DFT results

| formula | space group | functional | formation energy per atom [eV atom⁻¹] |
|---|---|---|---|
| Fe2Ni3 | P4/mmm | DFT (r2SCAN) | -0.11 |
| BaInF5 | C2/c | DFT (r2SCAN) | -3.44 |
| C15 Laves phase CeIr2 | - | DFT (r2SCAN) | -0.82 |
| CaCu5-type YCu5 | P6/mmm | DFT (r2SCAN) | -0.19 |
| Fe6GaSi | P4/mmm | DFT (r2SCAN) | -0.14 |
| Ti3GeO8 | C222 | r2SCANh | -2.95 |
| Mg2FeIr5B2 | P4/mbm | DFT (r2SCAN) | -0.50 |
| brownmillerite Sr2In2O5 | Ima2 | DFT (r2SCAN) | -2.37 |
| ThB2C | R-3m | DFT (r2SCAN) | -0.59 |
| BaSF | C2/m | DFT (r2SCAN) | -2.94 |
| Ni3Zn4 | P63/m | DFT (r2SCAN) | -0.17 |
| InVO2 | C2/m | r2SCAN+U | -1.93 |
| Zr4MnCu | I422 | DFT (r2SCAN) | -0.05 |
| Ba2CaSbO5F | I4mm | DFT (r2SCAN) | -2.88 |
| ErCrO3 | Pnma | r2SCAN+U | -3.27 |
| Hf2Co | Fd-3m | DFT (r2SCAN) | -0.19 |
| CaFe3Ti4O12 | Im-3 | r2SCAN+U | -2.78 |
| ErPdGa2 | Cmcm | DFT (r2SCAN) | -0.86 |
| HfCoGa | P-62m | DFT (r2SCAN) | -0.51 |
| FeAl6Si2 | P-62m | DFT (r2SCAN) | -0.02 |
| ScInS3 | Fddd | r2SCANh | -1.46 |
| Sc4Zr3O12 | P-1 | DFT (r2SCAN) | -3.78 |
| tetragonal tungsten bronze Ba3Nb5O15 | - | DFT (r2SCAN) | -3.12 |
| ordered PbTe0.5Se0.5 | R-3m | DFT (r2SCAN) | -0.58 |
| Li8Fe4O11 | P1 | DFT (r2SCAN) | -1.89 |
| Ca3Ag4Al5Si2 | Immm | DFT (r2SCAN) | -0.21 |
| CdAsP | Pna21 | HSEsol | -0.13 |
| ordered GaAs0.875P0.125 | F-43m | hybrid DFT (HSE06) | -0.46 |
| PbCl2-type BaBrCl | - | r2SCAN+rVV10 | -2.75 |
| Sr3Pd3Ga2 | Pnma | DFT (r2SCAN) | -0.72 |
| Ti3SiO | Cmcm | DFT (r2SCAN) | -1.60 |
| TiFeGe | P-62m | DFT (r2SCAN) | -0.50 |